Relaxed structures from a DFT study of Zr substituting for Cu at the (101)[010] symmetric tilt grain boundary in θ-CuAl2

They can include metastable forms and reference structures, such as a clean host or a free molecule. Learned potentials proposed many of the starting structures, and made any amorphous part.

A periodic cell (Al112Cu55Zr), relaxed in r2SCAN with the first 28 atoms held:
168
Lattice="9.0021 -3.8423 0 6.0014 7.6847 0 0 0 26.5595" pbc="T T T"
Cu 6.043 -1.487 0
Al 4.078 0.1 0
Al 10.079 0.101 0
Al 1.006 0.968 0
Al 7.007 0.969 0
Cu 3.042 2.355 0
Cu 9.043 2.356 0
Al 7.079 3.943 0
Al 13.08 3.943 0
Al 4.006 4.811 0
Al 10.007 4.811 0
Cu 6.042 6.198 0
Al 8.067 -1.391 1.569
Al 5.066 2.451 1.569
Al 11.068 2.452 1.569
Al 8.067 6.294 1.569
Cu 8.968 -3.787 1.955
Cu 5.968 0.055 1.955
Cu 11.969 0.055 1.955
Cu 8.968 3.897 1.955
Cu 8.968 -3.787 24.604
Cu 5.968 0.055 24.604
Cu 11.969 0.055 24.604
Cu 8.968 3.897 24.604
Al 8.067 -1.391 24.991
Al 5.066 2.451 24.991
Al 11.068 2.452 24.991
Al 8.067 6.294 24.991
Al 2.115 1.588 2.356
Al 8.115 1.587 2.362
Al 5.124 5.425 2.352
Al 11.117 5.428 2.352
Al 3.984 0.091 3.496
Al 9.989 0.092 3.492
Al 6.984 3.93 3.507
Al 12.994 3.929 3.482
Cu 9.033 -2.243 3.799
Cu 6.028 1.605 3.806
Cu 12.041 1.584 3.793
Cu 9.021 5.434 3.8
Al 7.003 -0.737 4.159
Al 3.998 3.092 4.17
Al 10 3.085 4.155
Al 6.991 6.94 4.168
Al 2.093 1.579 5.342
Al 11.094 5.433 5.309
Al 8.087 1.593 5.357
Al 5.101 5.422 5.364
Cu 3.046 -0.767 5.684
Cu 9.07 -0.748 5.685
Cu 6.052 3.09 5.714
Cu 12.074 3.073 5.656
Al 8.132 -3.107 6.005
Al 11.136 0.724 6.015
Al 5.083 0.757 6.019
Al 8.088 4.591 6.042
Al 7.026 -0.713 7.146
Al 10.013 3.081 7.135
Al 7.014 6.92 7.243
Al 4.038 3.085 7.261
Cu 3.062 0.734 7.549
Cu 12.109 4.629 7.463
Cu 9.107 0.769 7.553
Cu 6.089 4.588 7.609
Al 4.024 -1.609 7.858
Al 10.03 -1.619 7.872
Al 13.029 2.237 7.886
Al 7.082 2.263 7.93
Al 8.093 -3.087 9.088
Al 11.151 0.699 9.064
Al 5.136 0.768 9.083
Al 8.208 4.538 9.192
Cu 6.118 -1.522 9.359
Cu 3.087 2.212 9.447
Cu 9.167 2.228 9.502
Al 11.161 3.831 9.499
Cu 6.045 6.062 9.494
Al 2.068 -0.103 9.735
Al 8.106 -0.138 9.663
Al 5.166 3.684 9.822
Al 9.971 -1.701 10.843
Al 4.017 -1.537 10.768
Al 12.844 2.228 10.894
Al 7.141 2.195 10.97
Cu 6.098 -0.068 11.344
Cu 3.11 3.716 11.336
Cu 5.991 7.611 11.335
Al 6.743 -2.622 11.646
Al 7.266 5.411 11.61
Al 9.703 0.797 11.671
Al 3.902 1.275 11.686
Zr 9.844 3.551 11.869
Cu 11.805 1.546 13.2
Cu 8.858 -2.37 13.252
Al 5.035 -1.17 13.277
Al 11.022 -1.098 13.279
Cu 5.818 1.446 13.307
Al 13.992 2.826 13.305
Al 7.439 3.282 13.315
Al 7.767 -0.127 13.416
Al 1.826 -0.037 13.448
Al 4.747 3.745 13.414
Cu 8.863 5.464 13.492
Al 11.281 3.797 14.229
Al 9.738 1.353 14.71
Al 3.849 1.393 14.937
Al 6.857 5.312 15.012
Al 7.131 -2.225 15.051
Cu 11.916 -0.033 15.243
Cu 8.942 3.745 15.206
Cu 5.892 -0.054 15.281
Cu 14.966 3.796 15.304
Al 3.826 -1.561 15.738
Al 9.865 -1.576 15.655
Al 6.85 2.207 15.669
Al 12.885 2.207 15.724
Al 1.952 -0.051 16.847
Al 7.964 -0.092 16.81
Al 4.979 3.719 16.801
Al 10.946 3.751 16.893
Cu 8.932 2.231 17.084
Cu 2.931 2.274 17.148
Cu 5.934 -1.572 17.177
Cu 5.932 6.095 17.171
Al 7.998 -3.081 17.542
Al 4.966 0.764 17.511
Al 10.958 0.754 17.456
Al 7.989 4.575 17.5
Al 3.89 -1.599 18.686
Al 9.913 -1.593 18.687
Al 6.907 2.24 18.672
Al 12.885 2.223 18.686
Cu 2.94 0.748 19.025
Cu 8.945 0.747 18.995
Cu 5.94 4.583 19.016
Cu 11.944 4.586 19.025
Al 6.907 -0.746 19.37
Al 3.909 3.086 19.353
Al 9.889 3.068 19.359
Al 6.905 6.928 19.379
Al 7.998 -3.095 20.545
Al 4.995 0.747 20.54
Al 10.995 0.747 20.527
Al 8 4.58 20.535
Cu 2.961 -0.76 20.89
Cu 8.961 -0.751 20.882
Cu 5.958 3.088 20.883
Cu 11.956 3.082 20.884
Al 2.005 1.592 21.218
Al 8.004 1.594 21.203
Al 5.006 5.433 21.215
Al 11.008 5.435 21.22
Al 6.929 -0.762 22.396
Al 3.931 3.078 22.399
Al 9.926 3.077 22.401
Al 6.93 6.923 22.398
Cu 8.978 -2.254 22.758
Cu 5.976 1.588 22.757
Cu 11.975 1.584 22.754
Cu 8.974 5.425 22.756
Al 3.95 0.074 23.076
Al 9.944 0.08 23.074
Al 6.943 3.919 23.075
Al 12.952 3.917 23.073
Al 2.087 1.589 24.198
Al 8.084 1.593 24.198
Al 5.086 5.432 24.2
Al 11.088 5.433 24.196

A periodic cell (Al112Cu55Zr), relaxed in r2SCAN with the first 28 atoms held:
168
Lattice="9.0021 -3.8423 0 6.0014 7.6847 0 0 0 26.5595" pbc="T T T"
Cu 6.043 -1.487 0
Al 4.078 0.1 0
Al 10.079 0.101 0
Al 1.006 0.968 0
Al 7.007 0.969 0
Cu 3.042 2.355 0
Cu 9.043 2.356 0
Al 7.079 3.943 0
Al 13.08 3.943 0
Al 4.006 4.811 0
Al 10.007 4.811 0
Cu 6.042 6.198 0
Al 8.067 -1.391 1.569
Al 5.066 2.451 1.569
Al 11.068 2.452 1.569
Al 8.067 6.294 1.569
Cu 8.968 -3.787 1.955
Cu 5.968 0.055 1.955
Cu 11.969 0.055 1.955
Cu 8.968 3.897 1.955
Cu 8.968 -3.787 24.604
Cu 5.968 0.055 24.604
Cu 11.969 0.055 24.604
Cu 8.968 3.897 24.604
Al 8.067 -1.391 24.991
Al 5.066 2.451 24.991
Al 11.068 2.452 24.991
Al 8.067 6.294 24.991
Al 2.099 1.588 2.361
Al 8.108 1.584 2.36
Al 5.103 5.429 2.354
Al 11.102 5.431 2.359
Al 3.963 0.086 3.485
Al 9.969 0.076 3.504
Al 6.966 3.924 3.487
Al 12.968 3.915 3.483
Cu 9.001 -2.255 3.81
Cu 6.01 1.589 3.798
Cu 12.006 1.576 3.796
Cu 8.999 5.43 3.797
Al 6.969 -0.755 4.168
Al 3.968 3.079 4.162
Al 9.957 3.074 4.153
Al 6.961 6.928 4.165
Al 2.06 1.59 5.342
Al 5.054 5.418 5.34
Al 11.049 5.423 5.321
Al 8.054 1.579 5.363
Cu 3.01 -0.761 5.672
Cu 9.018 -0.763 5.702
Cu 6.018 3.078 5.678
Cu 11.998 3.058 5.66
Al 8.049 -3.115 6.007
Al 5.051 0.746 6.008
Al 11.06 0.725 6.042
Al 8.055 4.581 6.021
Al 6.962 -0.756 7.183
Al 3.989 3.089 7.214
Al 9.936 3.054 7.187
Al 6.978 6.929 7.198
Cu 3.019 0.746 7.537
Cu 6.021 4.591 7.547
Cu 11.988 4.559 7.499
Cu 9.012 0.732 7.591
Al 3.926 -1.631 7.857
Al 10.006 -1.593 7.894
Al 6.98 2.237 7.901
Al 12.971 2.215 7.859
Al 8.064 -3.1 8.954
Al 5.071 0.723 9.06
Al 11.072 0.746 9.141
Al 8.046 4.567 9.095
Cu 5.961 -1.6 9.321
Cu 3.086 2.243 9.423
Cu 6.031 6.122 9.427
Cu 9.025 2.19 9.503
Al 2.067 -0.085 9.721
Al 5.144 3.722 9.725
Al 10.967 3.715 9.666
Al 8.07 -0.19 9.803
Al 10.12 -1.583 10.847
Al 12.964 2.225 10.824
Al 3.913 -1.587 10.898
Al 6.941 2.147 10.913
Cu 8.995 -3.743 11.258
Cu 6.057 -0.159 11.271
Cu 3.197 3.788 11.292
Cu 8.953 3.762 11.329
Al 6.597 -2.769 11.359
Al 7.049 5.517 11.628
Al 4.013 1.363 11.697
Al 9.817 1.191 11.808
Zr 8.346 -1.466 13.073
Al 10.756 3.684 13.073
Al 1.712 0.14 13.249
Cu 12.08 1.545 13.173
Al 13.859 3.213 13.226
Al 5.263 -1.153 13.273
Al 11.136 -0.912 13.279
Cu 6.061 1.386 13.256
Al 7.538 3.384 13.265
Al 4.909 3.719 13.282
Cu 9.008 5.5 13.268
Al 8.336 0.962 14.383
Al 3.976 1.37 14.839
Al 7.054 5.538 14.901
Al 6.69 -2.639 15.105
Al 10.618 1.899 15.079
Cu 8.996 -3.686 15.197
Cu 3.194 3.845 15.239
Cu 8.982 3.813 15.186
Cu 6.127 -0.053 15.253
Al 3.922 -1.524 15.63
Al 9.975 -1.442 15.629
Al 13.12 2.305 15.684
Al 6.731 2.407 15.801
Al 2.051 0.005 16.754
Al 7.989 -0.119 16.931
Al 11.005 3.818 16.905
Al 4.993 3.882 16.922
Cu 9.01 2.23 17.037
Cu 3.024 2.288 17.098
Cu 6.075 6.193 17.125
Cu 5.959 -1.558 17.186
Al 8.053 -3.041 17.539
Al 5.038 0.764 17.495
Al 11.104 0.762 17.53
Al 8.043 4.61 17.458
Al 3.933 -1.591 18.678
Al 9.982 -1.558 18.655
Al 6.975 2.273 18.685
Al 13.003 2.277 18.707
Cu 2.998 0.782 18.994
Cu 9.012 0.788 19.006
Cu 6.029 4.633 19.029
Cu 11.994 4.59 19.046
Al 6.981 6.97 19.347
Al 6.93 -0.742 19.417
Al 3.966 3.116 19.366
Al 9.948 3.093 19.381
Al 8.045 -3.096 20.548
Al 5.034 0.768 20.541
Al 11.05 0.751 20.543
Al 8.049 4.604 20.535
Cu 3.006 -0.74 20.87
Cu 9.009 -0.747 20.867
Cu 6.008 3.096 20.888
Cu 12.003 3.087 20.904
Al 2.043 1.603 21.206
Al 8.049 1.601 21.217
Al 5.051 5.441 21.225
Al 11.035 5.437 21.223
Al 6.966 -0.75 22.397
Al 3.964 3.09 22.398
Al 9.96 3.088 22.405
Al 6.964 6.938 22.395
Cu 9.002 -2.247 22.755
Cu 6.004 1.595 22.762
Cu 12.005 1.59 22.767
Cu 8.999 5.442 22.758
Al 3.965 0.091 23.067
Al 9.965 0.084 23.07
Al 6.969 3.928 23.073
Al 12.968 3.929 23.08
Al 2.096 1.591 24.198
Al 8.103 1.586 24.207
Al 5.105 5.428 24.204
Al 11.099 5.433 24.2

A periodic cell (Al112Cu55Zr), relaxed in r2SCAN with the first 28 atoms held:
168
Lattice="9.0021 -3.8423 0 6.0014 7.6847 0 0 0 26.5595" pbc="T T T"
Cu 6.043 -1.487 0
Al 4.078 0.1 0
Al 10.079 0.101 0
Al 1.006 0.968 0
Al 7.007 0.969 0
Cu 3.042 2.355 0
Cu 9.043 2.356 0
Al 7.079 3.943 0
Al 13.08 3.943 0
Al 4.006 4.811 0
Al 10.007 4.811 0
Cu 6.042 6.198 0
Al 8.067 -1.391 1.569
Al 5.066 2.451 1.569
Al 11.068 2.452 1.569
Al 8.067 6.294 1.569
Cu 8.968 -3.787 1.955
Cu 5.968 0.055 1.955
Cu 11.969 0.055 1.955
Cu 8.968 3.897 1.955
Cu 8.968 -3.787 24.604
Cu 5.968 0.055 24.604
Cu 11.969 0.055 24.604
Cu 8.968 3.897 24.604
Al 8.067 -1.391 24.991
Al 5.066 2.451 24.991
Al 11.068 2.452 24.991
Al 8.067 6.294 24.991
Al 5.113 5.431 2.349
Al 2.114 1.584 2.356
Al 8.116 1.586 2.356
Al 11.113 5.43 2.352
Al 3.98 0.085 3.493
Al 9.987 0.078 3.489
Al 6.981 3.929 3.484
Al 12.984 3.932 3.477
Cu 9.029 -2.255 3.799
Cu 6.016 1.593 3.787
Cu 12.025 1.586 3.791
Cu 9.021 5.44 3.796
Al 6.993 -0.753 4.145
Al 3.975 3.084 4.162
Al 9.989 3.094 4.15
Al 6.992 6.933 4.159
Al 8.082 1.584 5.307
Al 5.091 5.43 5.333
Al 11.079 5.434 5.319
Al 2.075 1.591 5.367
Cu 9.049 -0.769 5.676
Cu 3.036 -0.747 5.683
Cu 6.032 3.078 5.662
Cu 12.057 3.081 5.653
Al 8.112 -3.121 6.012
Al 5.074 0.741 6.012
Al 11.113 0.731 6.008
Al 8.088 4.592 6.012
Al 6.986 -0.765 7.13
Al 10.018 3.119 7.15
Al 4.005 3.081 7.234
Al 7.003 6.918 7.21
Cu 9.106 0.789 7.481
Cu 6.043 4.58 7.533
Cu 12.081 4.613 7.499
Cu 3.04 0.757 7.578
Al 7.037 2.283 7.833
Al 4.053 -1.587 7.864
Al 12.984 2.2 7.861
Al 9.966 -1.595 7.956
Al 5.138 0.741 9.042
Al 8.118 4.589 9.044
Al 8.026 -3.188 9.093
Al 11.066 0.743 9.147
Cu 9.115 2.358 9.409
Cu 6.085 6.058 9.434
Cu 6.099 -1.577 9.47
Al 7.896 0.25 9.463
Cu 3.07 2.245 9.486
Al 11.103 3.788 9.595
Al 2.13 -0.223 9.685
Al 5.138 3.765 9.743
Al 13.022 2.206 10.818
Al 7.165 2.404 10.94
Al 9.981 5.984 10.906
Al 8.403 -1.466 11.201
Cu 6.078 7.639 11.292
Cu 6.261 -0.034 11.375
Cu 3.088 3.821 11.403
Al 4.531 1.771 11.538
Al 1.923 1.545 11.638
Al 10.236 2.258 11.633
Al 7.243 5.343 11.666
Zr 12.261 4.648 12.08
Al 10.349 -0.243 13.147
Al 4.809 -0.619 13.275
Cu 12.022 1.648 13.275
Al 8.096 3.028 13.276
Cu 9.14 5.3 13.304
Al 5.238 6.569 13.289
Cu 8.994 -2.445 13.381
Cu 6.07 1.61 13.379
Al 4.886 3.803 13.524
Al 7.721 -0.213 13.573
Al 2.032 -0.176 13.784
Al 10.886 3.654 14.156
Al 6.917 -2.458 14.982
Al 3.97 1.524 14.958
Al 6.9 5.197 14.983
Al 9.734 1.368 15.101
Cu 11.9 -0.009 15.193
Cu 5.967 -0.013 15.338
Cu 6.011 7.603 15.35
Cu 8.883 3.818 15.414
Al 9.919 -1.573 15.61
Al 3.894 -1.555 15.712
Al 6.861 2.301 15.706
Al 12.88 2.272 15.703
Al 2.013 -0.074 16.846
Al 4.943 3.791 16.818
Al 8.003 -0.122 16.858
Al 10.98 3.749 16.909
Cu 2.943 2.293 17.134
Cu 5.96 -1.58 17.166
Cu 8.915 2.259 17.243
Cu 5.95 6.095 17.197
Al 7.995 -3.086 17.52
Al 4.982 0.788 17.515
Al 10.993 0.761 17.523
Al 7.993 4.625 17.597
Al 3.935 -1.564 18.703
Al 9.91 -1.586 18.677
Al 6.889 2.235 18.728
Al 12.918 2.253 18.709
Cu 2.94 0.773 19.024
Cu 5.949 4.593 19.047
Cu 11.956 4.596 19.044
Cu 8.948 0.739 19.062
Al 6.915 -0.753 19.389
Al 3.925 3.095 19.357
Al 9.908 3.089 19.422
Al 6.924 6.94 19.386
Al 5.006 0.763 20.537
Al 8.005 -3.091 20.558
Al 11.012 0.747 20.555
Al 8.002 4.604 20.565
Cu 8.974 -0.758 20.907
Cu 2.979 -0.739 20.895
Cu 5.967 3.096 20.908
Cu 11.976 3.09 20.902
Al 2.018 1.604 21.222
Al 8.012 1.59 21.245
Al 5.017 5.443 21.237
Al 11.021 5.445 21.231
Al 6.94 -0.761 22.41
Al 3.933 3.084 22.407
Al 9.938 3.088 22.406
Al 6.943 6.929 22.403
Cu 8.988 -2.256 22.766
Cu 5.98 1.592 22.769
Cu 11.978 1.591 22.767
Cu 8.985 5.439 22.765
Al 3.95 0.088 23.086
Al 9.95 0.079 23.094
Al 6.949 3.929 23.09
Al 12.952 3.925 23.088
Al 2.09 1.589 24.206
Al 8.092 1.591 24.206
Al 5.086 5.438 24.206
Al 11.091 5.435 24.205

A periodic cell (Al112Cu55Zr), relaxed in r2SCAN with the first 28 atoms held:
168
Lattice="9.0021 -3.8423 0 6.0014 7.6847 0 0 0 26.5595" pbc="T T T"
Cu 6.043 -1.487 0
Al 4.078 0.1 0
Al 10.079 0.101 0
Al 1.006 0.968 0
Al 7.007 0.969 0
Cu 3.042 2.355 0
Cu 9.043 2.356 0
Al 7.079 3.943 0
Al 13.08 3.943 0
Al 4.006 4.811 0
Al 10.007 4.811 0
Cu 6.042 6.198 0
Al 8.067 -1.391 1.569
Al 5.066 2.451 1.569
Al 11.068 2.452 1.569
Al 8.067 6.294 1.569
Cu 8.968 -3.787 1.955
Cu 5.968 0.055 1.955
Cu 11.969 0.055 1.955
Cu 8.968 3.897 1.955
Cu 8.968 -3.787 24.604
Cu 5.968 0.055 24.604
Cu 11.969 0.055 24.604
Cu 8.968 3.897 24.604
Al 8.067 -1.391 24.991
Al 5.066 2.451 24.991
Al 11.068 2.452 24.991
Al 8.067 6.294 24.991
Al 2.096 1.591 2.362
Al 8.104 1.589 2.359
Al 5.102 5.431 2.357
Al 11.099 5.432 2.36
Al 3.962 0.088 3.487
Al 9.968 0.08 3.498
Al 6.968 3.927 3.487
Al 12.97 3.919 3.485
Cu 8.998 -2.252 3.81
Cu 6.005 1.594 3.797
Cu 12.006 1.584 3.794
Cu 8.998 5.434 3.8
Al 6.962 -0.751 4.167
Al 3.964 3.084 4.161
Al 9.959 3.083 4.152
Al 6.958 6.932 4.163
Al 2.052 1.597 5.346
Al 8.049 1.593 5.349
Al 5.048 5.433 5.34
Al 11.041 5.432 5.333
Cu 3.004 -0.752 5.675
Cu 9.01 -0.754 5.692
Cu 6.01 3.089 5.675
Cu 11.997 3.075 5.661
Al 8.043 -3.101 6.014
Al 11.059 0.735 6.024
Al 5.045 0.754 6.011
Al 8.049 4.591 6.023
Al 6.954 -0.744 7.187
Al 3.985 3.099 7.209
Al 9.949 3.08 7.19
Al 6.974 6.947 7.206
Cu 3.012 0.758 7.542
Cu 6.016 4.613 7.543
Cu 11.987 4.58 7.511
Cu 9.003 0.753 7.561
Al 3.921 -1.622 7.869
Al 9.986 -1.58 7.896
Al 6.965 2.253 7.886
Al 12.993 2.265 7.865
Al 8.045 -3.061 8.991
Al 11.105 0.746 9.018
Al 5.058 0.751 9.069
Al 8.042 4.574 9.1
Cu 5.949 -1.572 9.346
Cu 3.061 2.265 9.434
Cu 9.017 2.251 9.449
Cu 6.032 6.163 9.436
Al 2.058 -0.015 9.728
Al 10.998 3.736 9.706
Al 5.118 3.772 9.713
Al 8.046 -0.112 9.781
Al 3.938 -1.582 10.903
Al 10.048 -1.5 10.878
Al 6.909 2.218 10.886
Al 13.007 2.283 10.889
Cu 8.974 -3.674 11.318
Cu 6.065 -0.092 11.297
Cu 3.207 3.819 11.289
Al 6.662 -2.636 11.41
Cu 8.94 3.705 11.445
Al 10.232 1.427 11.488
Al 7.253 5.75 11.524
Al 3.95 1.366 11.715
Zr 8.316 -1.254 13.303
Al 5.26 -1.134 13.287
Al 11.09 -0.846 13.282
Al 1.657 0.251 13.294
Cu 5.987 1.407 13.287
Al 8.406 1.61 13.268
Cu 12.102 1.582 13.284
Al 13.774 3.364 13.284
Al 4.718 3.613 13.302
Al 10.779 3.664 13.289
Al 7.195 3.789 13.275
Cu 9.037 5.527 13.285
Al 3.944 1.359 14.859
Al 7.241 5.733 15.04
Al 10.209 1.402 15.064
Cu 8.937 3.698 15.116
Al 6.655 -2.64 15.165
Cu 8.969 -3.68 15.256
Cu 6.051 -0.092 15.283
Cu 3.196 3.817 15.284
Al 3.935 -1.593 15.662
Al 10.057 -1.513 15.693
Al 6.911 2.216 15.673
Al 13 2.278 15.682
Al 8.041 -0.123 16.776
Al 2.059 -0.023 16.835
Al 5.117 3.767 16.845
Al 10.993 3.73 16.859
Cu 9.015 2.243 17.111
Cu 3.062 2.26 17.138
Cu 6.031 6.159 17.129
Cu 5.945 -1.578 17.224
Al 5.056 0.749 17.505
Al 11.103 0.747 17.541
Al 8.04 4.565 17.461
Al 8.041 -3.066 17.582
Al 3.92 -1.629 18.699
Al 9.988 -1.583 18.668
Al 6.973 2.252 18.678
Al 12.994 2.259 18.698
Cu 3.009 0.75 19.023
Cu 9.004 0.747 19
Cu 6.017 4.607 19.016
Cu 11.983 4.572 19.053
Al 6.959 -0.754 19.375
Al 3.986 3.098 19.356
Al 9.95 3.073 19.375
Al 6.971 6.943 19.362
Al 8.037 -3.103 20.548
Al 5.047 0.747 20.548
Al 11.057 0.731 20.539
Al 8.048 4.588 20.535
Cu 3.005 -0.755 20.89
Cu 9.011 -0.758 20.87
Cu 6.013 3.085 20.886
Cu 11.999 3.068 20.901
Al 2.045 1.59 21.217
Al 8.052 1.589 21.213
Al 5.051 5.428 21.221
Al 11.041 5.423 21.229
Al 6.965 -0.756 22.392
Al 3.966 3.084 22.396
Al 9.964 3.078 22.411
Al 6.959 6.926 22.398
Cu 8.998 -2.256 22.752
Cu 6.005 1.59 22.763
Cu 12.007 1.581 22.767
Cu 9.001 5.43 22.76
Al 3.961 0.086 23.079
Al 9.966 0.078 23.066
Al 6.968 3.922 23.074
Al 12.966 3.918 23.078
Al 2.093 1.589 24.201
Al 8.107 1.583 24.205
Al 5.107 5.426 24.203
Al 11.103 5.427 24.201

A slab (Al112Cu55Zr), relaxed in r2SCAN with the first 28 atoms held:
168
Lattice="9.0021 -3.8423 0 6.0014 7.6847 0 0 0 38.04" pbc="T T F"
Cu 5.957 0.001 16.125
Cu 11.958 0.001 16.125
Cu 8.958 3.843 16.125
Cu 14.96 3.843 16.125
Al 8.061 -1.443 16.526
Al 5.061 2.399 16.526
Al 11.062 2.399 16.526
Al 8.061 6.241 16.526
Cu 6.03 -1.553 18.077
Al 4.078 0.04 18.078
Al 10.079 0.041 18.078
Al 1.004 0.894 18.084
Al 7.005 0.895 18.084
Cu 3.03 2.289 18.077
Cu 9.031 2.29 18.077
Al 7.079 3.883 18.078
Al 13.08 3.883 18.078
Al 4.005 4.737 18.084
Al 10.006 4.737 18.084
Cu 6.03 6.132 18.077
Al 8.042 -1.456 19.645
Al 5.041 2.386 19.645
Al 11.043 2.386 19.645
Al 8.042 6.228 19.645
Cu 5.951 -0.002 20.035
Cu 11.953 -0.001 20.035
Cu 8.952 3.841 20.035
Cu 14.954 3.84 20.035
Zr 9.661 3.54 6.22
Al 9.445 0.769 6.413
Al 7.444 5.485 6.398
Al 4.338 1.668 6.482
Al 12.453 4.887 6.504
Cu 11.882 -0.095 6.694
Cu 14.837 3.746 6.71
Cu 6.067 -0.056 6.81
Al 7.11 2.296 6.936
Al 9.917 -1.74 7.115
Al 12.792 2.205 7.086
Al 4.028 -1.491 7.161
Al 5.021 3.705 8.195
Al 1.986 -0.12 8.256
Al 7.99 -0.161 8.445
Cu 5.986 5.996 8.516
Cu 2.994 2.193 8.606
Cu 9.064 2.2 8.601
Al 11.024 3.77 8.597
Cu 6.015 -1.595 8.742
Al 8.112 4.49 8.839
Al 7.985 -3.151 8.912
Al 11.034 0.69 8.937
Al 5.026 0.699 9.034
Al 9.946 -1.665 10.145
Al 12.967 2.187 10.147
Al 3.937 -1.665 10.203
Al 7.02 2.198 10.15
Cu 6.016 4.513 10.426
Cu 2.953 0.681 10.51
Cu 9.038 0.709 10.544
Cu 12.039 4.563 10.628
Al 3.963 3.033 10.788
Al 6.945 6.848 10.772
Al 6.952 -0.78 10.939
Al 9.949 3.01 10.964
Al 5.01 0.706 12.034
Al 8.02 4.538 12.018
Al 8.085 -3.184 12.054
Al 11.079 0.665 12.056
Cu 2.983 -0.822 12.387
Cu 9.014 -0.814 12.389
Cu 5.992 3.042 12.355
Cu 12.02 3.011 12.421
Al 2.042 1.525 12.72
Al 8.03 1.54 12.72
Al 5.049 5.365 12.685
Al 11.037 5.381 12.766
Al 6.959 -0.802 13.923
Al 3.955 3.034 13.902
Al 9.956 3.023 13.926
Al 6.947 6.87 13.908
Cu 8.997 -2.31 14.265
Cu 5.987 1.547 14.262
Cu 12 1.525 14.282
Cu 8.98 5.377 14.275
Al 3.956 0.024 14.578
Al 9.955 0.028 14.594
Al 6.95 3.87 14.576
Al 12.963 3.867 14.6
Al 2.087 1.536 15.716
Al 8.084 1.534 15.717
Al 5.092 5.372 15.725
Al 11.09 5.375 15.721
Al 2.078 1.536 20.449
Al 8.084 1.533 20.45
Al 5.08 5.376 20.447
Al 11.081 5.378 20.451
Al 3.945 0.031 21.573
Al 9.949 0.029 21.575
Al 6.946 3.874 21.574
Al 12.949 3.872 21.573
Cu 8.984 -2.309 21.893
Cu 5.984 1.534 21.891
Cu 11.986 1.534 21.893
Cu 8.984 5.376 21.893
Al 6.944 -0.811 22.248
Al 3.943 3.03 22.247
Al 9.944 3.03 22.249
Al 6.944 6.872 22.248
Al 2.036 1.533 23.432
Al 8.037 1.532 23.433
Al 5.037 5.376 23.433
Al 11.038 5.376 23.432
Cu 2.989 -0.813 23.774
Cu 8.99 -0.814 23.773
Cu 5.989 3.029 23.772
Cu 11.991 3.029 23.773
Al 8.037 -3.156 24.12
Al 5.036 0.687 24.12
Al 11.038 0.687 24.12
Al 8.036 4.529 24.12
Al 6.951 -0.808 25.308
Al 3.951 3.035 25.308
Al 9.951 3.035 25.308
Al 6.952 6.876 25.308
Cu 2.989 0.692 25.636
Cu 8.99 0.691 25.637
Cu 5.989 4.533 25.637
Cu 11.991 4.534 25.635
Al 3.953 -1.651 25.985
Al 9.955 -1.652 25.984
Al 6.954 2.191 25.984
Al 12.956 2.19 25.985
Al 8.042 -3.145 27.165
Al 5.042 0.698 27.164
Al 11.042 0.697 27.165
Al 8.041 4.539 27.165
Cu 6.004 -1.654 27.504
Cu 3.003 2.189 27.504
Cu 9.004 2.189 27.504
Cu 6.004 6.031 27.505
Al 2.035 -0.153 27.846
Al 8.036 -0.153 27.847
Al 5.037 3.688 27.847
Al 11.037 3.689 27.846
Al 3.976 -1.652 29.031
Al 9.977 -1.652 29.03
Al 6.977 2.19 29.031
Al 12.978 2.189 29.029
Cu 5.992 -0.123 29.369
Cu 2.991 3.719 29.369
Cu 8.993 3.719 29.369
Cu 5.992 7.561 29.37
Al 6.974 -2.428 29.729
Al 3.975 1.415 29.729
Al 9.975 1.414 29.729
Al 6.975 5.257 29.73
Al 1.996 -0.078 30.881
Al 7.997 -0.078 30.882
Al 4.997 3.764 30.882
Al 10.998 3.763 30.882
Cu 9.019 -2.376 31.264
Cu 6.019 1.466 31.266
Cu 12.02 1.465 31.264
Cu 9.02 5.309 31.265
Al 4.674 -0.599 31.53
Al 10.675 -0.601 31.53
Al 7.676 3.242 31.53
Al 13.675 3.242 31.529
